Calculated properties

According to N12-SX, ZrPt6Ag (space group #123) has a calculated energy gap of 0.00 eV.
At the HSE06 level, Rh2Cu2Zn (space group #166) shows a DOS within ~0.2 eV of E_F of 0.473 states/eV per atom.
According to PET-MAD-S 1.6 (machine-learned potential), FrKGaAgCl6 (space group #216) (remark: without LO-TO splitting) has a highest Γ-point phonon frequency of 281 cm⁻¹.
According to AM05, Li2PbGeSe4 (space group #121) has a directionally averaged hole effective mass (harmonic mean) of 0.515 m0, a G_VRH of 17.73 GPa, an isotropic Young's modulus in the Voigt–Reuss–Hill (VRH) scheme of 46.33 GPa, a C11 of 71.75 GPa and a C12 of 26.81 GPa.
Experimentally, Cu0.5Ni0.5 (alloy, Fm-3m) has a Young's modulus of 200 GPa (film, homogeneous annealed foil, (111) texture, in-plane, microtensile test). According to r2SCAN, CuNi (space group #51) (keeping the CuPt lattice) has a DOS within ~0.2 eV of E_F of 0.953 states/eV per atom, a mean Fermi speed of 2.956 10⁵ m/s, a spin polarization around the Fermi energy of -64.59 %, a G_VRH of 31.99 GPa, an isotropic Young's modulus in the Voigt–Reuss–Hill (VRH) scheme of 79.35 GPa and a maximum local spin moment of 0.662 μB.
According to r2SCAN+D3(BJ), Mo6Al7 (space group #166) (+2% uniaxial strain parallel to [0001]) has a DOS within ~0.4 eV of E_F of 0.541 states/eV per atom, an energy difference ΔE with respect to the unstrained lattice of 6.042 meV per atom and a longitudinal stress in uniaxial tension (+) or compression (−) of 6.667 GPa.
At the MACE-MPA-0 (machine-learned potential) level, MnFeNi6 (space group #123) (pressure: 8 GPa) shows a volume per atom of 10.9 Å³ per atom.
According to MACE-MPA-0 (machine-learned potential), WAl (space group I41/amd) has a formation energy from the elements of 0.29 eV/atom.
At the PET-MAD-S 1.6 (machine-learned potential) level, PtCu3Al3 (space group #160) shows a volume per atom of 13.8 Å³ per atom.
At the PET-OMAD-S (machine-learned potential) level, Ca4NiO6 (space group R-3c) shows a G_VRH of 68.06 GPa, an isotropic Young's modulus in the Voigt–Reuss–Hill (VRH) scheme of 171.2 GPa, a C11 of 199.2 GPa, a C12 of 73.72 GPa, a C13 of 67.79 GPa and a C33 of 246.5 GPa.
At the r2SCAN level, CuGaF4 (space group P-43m) (at 4 GPa) (remark: doubtful) shows a cell length a of 4.351 angstrom, a theoretical density of 4.219 g/cm3, a mean nearest-neighbour distance of 1.817 angstrom and an average distance from the Ga site to its 4 nearest neighbors of 1.783 angstrom.
According to r2SCAN, Sr2Ca2MgCdP4 (space group Cm) has an electron effective mass m* of 0.38 m0.
At the PET-OMat-S (machine-learned potential) level, Mg3Al2P4 (space group #15) shows a bulk modulus of 50 GPa.
According to DD-r2SCANH, C10H4F3NO2S (space group #14) (pressure: 8 GPa) has a calculated minimum vertical band gap of 4.721 eV.
According to CHGNet 0.3.0 (machine-learned potential), AlGa3O6 (space group #146) (biaxial ε_∥ = +3%, (0001) plane) has a volume per atom of 10.0 Å³ per atom.
At the r2SCAN level, TaNb2Mo2W6 (space group Cm) (-1% biaxial strain in the (100) plane) shows a DOS within ~0.4 eV of E_F of 0.420 states/eV per atom, an energy difference ΔE with respect to the unstrained lattice of 4.950 meV per atom and a mean in-plane stress (negative in compression) of -4.905 GPa.